Calculations on La on Hf's site in HfSiO4 [I41/amd] (with the pure elements as reservoirs) with r2SCAN with HSE06 band edges (remark: not checked against measurements) yield a defect formation energy at mid-gap of 1.84 eV and a most stable charge state with the Fermi level at midgap of -1 e. Calculations on Ti at an interstitial site in gamma-indium(II) selenide [R3m, No. 160] (each chemical potential set to the energy per atom of the pure element) with r2SCAN+rVV10 with HSE06 band edges (remark: a lower state may be missing; not checked against measurements) yield a defect formation energy at mid-gap of 0.10 eV and a most stable charge state with the Fermi level at midgap of 2 e.